Computed values

amorphous InGaZnO4 surface carrying 6.9 × 10¹⁴ OH/cm², gain peak (mostly the O-H stretch of weakly hydrogen-bonded OH bonded to two Zn) in the infrared difference spectrum (after less before, reacting groups only, field normal to the surface, 20 cm-1 line width) of the step O-H* + TiCl4 → O-TiCl3* + HCl, lateral cell size 1.2 nm² | r²SCAN+rVV10 (remark: not checked against measurements; one small patch, and a learned potential made the glass; the product may have lower forms) | infrared intensity gained (per cell, as that of one line of the same height) 14 km/mol
H-terminated Si(111) (one H per surface Si atom), gain peak (mostly the antisymmetric deformation of CH3 bonded to Si) in the infrared difference spectrum (after less before, reacting groups only, field normal to the surface, 20 cm-1 line width) of the step Si-H* + SiMe3(NMe2) → Si-SiMe3* + HNMe2, lateral cell size 1.2 nm² | r²SCAN+rVV10 (remark: not checked against measurements; the product may have lower forms) | infrared intensity gained (per cell, as that of one line of the same height) 3.8 km/mol
H-terminated Ge(100)-(2×1) (one H per dimer atom), gain peak (mostly the symmetric C-H stretch of CH3 bonded to N; the higher in wavenumber of 2 such) in the infrared difference spectrum (after less before, reacting groups only, field normal to the surface, 20 cm-1 line width) of the step Ge-H* + Hf(NMe2)4 → Ge-Hf(NMe2)3* + HNMe2, lateral cell size 1.3 nm² | r²SCAN+rVV10 (remark: not checked against measurements; the product may have lower forms) | infrared intensity gained (per cell, as that of one line of the same height) 69 km/mol
hydroxylated α-cristobalite SiO2(101) (single silanols, 4.9 OH/nm²), gain peak (mostly the C-O stretch of CO bonded to Ru; the higher in wavenumber of 2 such) in the infrared difference spectrum (after less before, reacting groups only, field normal to the surface, 20 cm-1 line width) of the step Ru(chd)(CO)3 → Ru(chd)(CO)2* + CO (chd = 1,3-cyclohexadiene), lateral cell size 1.6 nm² | r²SCAN+rVV10 (remark: not checked against measurements; the product may have lower forms) | infrared intensity gained (per cell, as that of one line of the same height) 90 km/mol
hydroxylated m-ZrO2(001) with 7.5 bridging OH/nm², gain peak (mostly the O-H stretch of hydrogen-bonded OH bonded to two Zr; the higher in wavenumber of 2 such) in the infrared difference spectrum (after less before, reacting groups only, field normal to the surface, 20 cm-1 line width) of the step O-H* + MoO2Cl2 → O-MoO2Cl* + HCl, lateral cell size 1.1 nm² | r²SCAN+rVV10 (remark: not checked against measurements; the product may have lower forms) | infrared intensity gained (per cell, as that of one line of the same height) 2.2 km/mol
Rh(111) (clean), gain peak (mostly the umbrella of CH3 bonded to Si) in the infrared difference spectrum (after less before, reacting groups only, field normal to the surface, 20 cm-1 line width) of the step SiMe3(NMe2) → SiMe3* + NMe2*, lateral cell size 1.0 nm² | r²SCAN+rVV10 (remark: not checked against measurements; the product may have lower forms) | infrared intensity gained (per cell, as that of one line of the same height) 2.9 km/mol
(0001) face of beta-Si3N4 carrying 6.0 NH2 sites and 6.0 NH sites per nm², gain peak (mostly the scissor of NH2 bonded to Hf) in the infrared difference spectrum (after less before, reacting groups only, field normal to the surface, 20 cm-1 line width) of the step N-H* + N-Hf(NH2)3* → (N)2Hf(NH2)2* + NH3 (earlier: HfCl4 binds at N-H and loses Cl as HCl, then NH3 replaces the grafted group's Cl with NH2, releasing HCl (three times)), lateral cell size 1.5 nm² | r²SCAN+rVV10 (remark: not checked against measurements; the product may have lower forms) | infrared intensity gained (per cell, as that of one line of the same height) 78 km/mol
Mo(110) (clean), gain peak (mostly the symmetric stretch of H bonded to Mo and Si) in the infrared difference spectrum (after less before, reacting groups only, field normal to the surface, 20 cm-1 line width) of the step SiH4 → SiH3* + H*, lateral cell size 1.1 nm² | r²SCAN+rVV10 (remark: not checked against measurements; the product may have lower forms) | infrared intensity gained (per cell, as that of one line of the same height) 20 km/mol
Ru(0001) (clean), gain peak (mostly the symmetric C-H stretch of CH3 bonded to In) in the infrared difference spectrum (after less before, reacting groups only, field normal to the surface, 20 cm-1 line width) of the step InMe3 → InMe2* + Me*, lateral cell size 1.0 nm² | r²SCAN+rVV10 (remark: not checked against measurements; the product may have lower forms) | infrared intensity gained (per cell, as that of one line of the same height) 14 km/mol
Ag(111) (clean), gain peak (mostly the symmetric C-H stretch of CH3 bonded to Si) in the infrared difference spectrum (after less before, reacting groups only, field normal to the surface, 20 cm-1 line width) of the step SiMe3(NMe2) → SiMe3* + NMe2*, lateral cell size 1.2 nm² | r²SCAN+rVV10 (remark: not checked against measurements; the product may have lower forms) | infrared intensity gained (per cell, as that of one line of the same height) 61 km/mol
Al(111) (clean), gain peak (mostly the antisymmetric C-H stretch of CH3 bonded to C; the higher in wavenumber of 2 such) in the infrared difference spectrum (after less before, reacting groups only, field normal to the surface, 20 cm-1 line width) of the step Ru(dmbd)(CO)3 → Ru(dmbd)(CO)2* + CO* (dmbd = 2,3-dimethylbutadiene), lateral cell size 1.1 nm² | r²SCAN+rVV10 (remark: not checked against measurements; the product may have lower forms) | infrared intensity gained (per cell, as that of one line of the same height) 2.0 km/mol
bare (10-10) facet of GaN, gain peak (mostly the antisymmetric deformation of CH3 bonded to Si) in the infrared difference spectrum (after less before, reacting groups only, field normal to the surface, 20 cm-1 line width) of the step SiMe3(NMe2) → SiMe3* + NMe2*, lateral cell size 1.0 nm² | r²SCAN+rVV10 (remark: not checked against measurements; the product may have lower forms) | infrared intensity gained (per cell, as that of one line of the same height) 6.1 km/mol